Calculated properties

| formula | case | theory | remark | strongest-binding-site segregation energy, relative to the most stable site in bulk Mo (negative if bound) [eV] |
|---|---|---|---|---|
| C solute at the Σ5 (210)[001] STGB in bcc Mo | with 1.13 solute atoms per square nanometre | PBEsol | the same calculation in r2SCAN missed its lab check | -2.34 |